Calculated properties

CrCo$_2$Ge (No. 123) by PBEsol → net moment 1.00 μB per atom
Zn$_7$Ni (No. 225) by PBEsol → volume 13.1 Å³ per atom